## GaGeAs (P3m1)
HSE results
computed band gap: 1.18 eV

## Ge3O3N2 (Cmc21)
HSE results
computed band gap: 3.55 eV